Calculated properties

According to r2SCAN+SOC, an orthorhombic Ta3Mo(110) slab in Imma, no. 74 (7.9 Å thick layer) has a theoretical band gap of 0.00 eV. At the HSE level, a monoclinic RuAsSe(110) slab in P2_1/c, no. 14 (8.2 Å thick layer) shows a theoretical band gap of 0.72 eV. At the LDA level, Y3Ag2PdSi2Ge in Amm2 shows a theoretical band gap of 0.00 eV. At the HSE level, a (10-10)-oriented film of Ti2Ge (about 12 Å thick, with tungsten in place of the outermost titanium) shows a theoretical band gap of 0.00 eV. According to HSE, the (11-20) surface of AgTlO2 in R-3m (12.0 Å film) has a theoretical band gap of 0.72 eV. According to HISS, monoclinic InAl3As3Sb in Cm, no. 8 has a theoretical band gap of 1.86 eV. At the HSE level, cubic calcium dioxide (CaO2) in Pa-3, no. 205 shows a theoretical band gap of 5.76 eV. At the HISS level, an orthorhombic V11Fe(001) slab in Immm, no. 71 (12.4 Å thick layer) shows a theoretical band gap of 0.00 eV.